Simulation summary

| crystal | symmetry | method | remark | alloy formation enthalpy from the I4/mmm parent compounds VRu$_8$ and VCu$_8$ [meV/atom] |
|---|---|---|---|---|
| VCu$_7$Ru | Imm2 | r2SCAN+D3(BJ)-ATM | doubtful: it includes the strain energy of another functional's geometry | 18.14 |
| VCu$_4$Ru$_4$ | I4/mmm | HSE03 | doubtful: it includes the strain energy of another functional's geometry | 142.7 |